Calculations on the reaction O-Hf(NEtMe)3* + iPrOH → O-Hf(NEtMe)2(OiPr)* + HNEtMe (co-reactant's ligand exchange; following O-H* + Hf(NEtMe)4 → O-Hf(NEtMe)3* + HNEtMe; the grafted Hf is bonded to one O and one OH of the surface) on silanol-terminated SiO2(101) in the α-cristobalite structure, αOH = 4.9 OH/nm² (single silanols only) (1.63 nm² simulation cell) with r²SCAN+rVV10 yield a ZPE contribution to the adsorption energy of the precursor state before reaction of 0.04 eV and a change in zero-point energy from the separated reactants to the separated products of 0.01 eV.

Calculations on the reaction GeH4(g) + H* → GeH3* + H2(g) (exchange with a surface group; the molecule's Ge atom gives one of its own H atoms to the leaving group, and takes the surface's) at a surface Si atom at a step's edge on Si(001)-(2×1)-H surface with SB steps (unrebonded) (4.73 nm² simulation cell) with r²SCAN+rVV10 yield a ZPE contribution to the adsorption energy of the precursor state before reaction of 0.03 eV and a change in zero-point energy from the separated reactants to the separated products of -0.09 eV.

Calculations on the reaction N-H* + B2H6 → N-B2H5* + H2 (first ligand exchange) on β-Si3N4(0001) with 6.0 NH2 and 6.0 NH per nm² (1.50 nm² cell) with r²SCAN+rVV10 yield a ZPE contribution to the adsorption energy of the precursor state before reaction of 0.05 eV.

Calculations on the reaction O-H* + Hf(NMe2)4 → O-Hf(NMe2)3* + HNMe2 (first ligand exchange) on hydroxylated monoclinic ZrO2(001), with 7.5 bridging OH per nm² (1.07 nm² cell) with r²SCAN+rVV10 (remark: crowded by its periodic images) yield a ZPE contribution to the adsorption energy of the precursor state before reaction of 0.04 eV.